Calculations on the (001) surface of B20 MnSi (space group P213) (6.7 Å film) with WC yield an E_vac − E_F of 4.21 eV.
With r2SCAN+rVV10, we obtain for the (100) surface of TiW2 (space group Fmmm) (7.9 Å film) an E_vac − E_F of 4.11 eV.
With r²SCAN, we obtain for a thin (010)-oriented layer of Mo1 Ta1 (film thickness ~9 Å, {110}-oriented with respect to the parent cubic axes) an E_vac − E_F of 4.73 eV.
Calculations on a 2D form of 1T-PtSe₂ (space group #164) (4L) with r²SCAN (remark: doubtful) yield an E_vac − E_F of 4.90 eV.
With MS2, we obtain for a sheet of NbSSe (space group P63mc) (4 layers) (remark: doubtful) an E_vac − E_F of 5.97 eV.
With optB88-vdW, we obtain for a thin (001)-oriented layer of C2 Hf3 N1 (t ≈ 14 Å, outermost C atoms replaced with Si) an E_vac − E_F of 4.27 eV.
With LDA, we obtain for the C3 Nb1 Ta2(10-10) surface (space group #164) (d_slab = 10.9 Å) an E_vac − E_F of 4.47 eV.
Calculations on the (0001) surface of hcp Pb (space group P63/mmc) (17.5 Å film) with PBEsol yield an E_vac − E_F of 3.85 eV. Measurements on Pb (Fm-3m) find a work function of 4.04 eV (approximate, photoelectric threshold).
With rev-vdW-DF2, we obtain for a sheet of Ta2Te (space group P4/nmm) (2 layers) an E_vac − E_F of 4.01 eV.
With PBE, we obtain for the B31 NiSi(001) surface (d_slab = 13.8 Å) an E_vac − E_F of 4.32 eV. In the lab, NiSi (Pnma) shows a work function of 4.82 eV.
Calculations on the Nb1 P3 Ta2(10-10) surface (space group #189) (d_slab = 4.9 Å) with r²SCAN yield an E_vac − E_F of 4.40 eV.
Calculations on the TiP-type HfAs(11-20) surface (space group #194) (d_slab = 7.5 Å) with PBEsol yield an E_vac − E_F of 4.19 eV.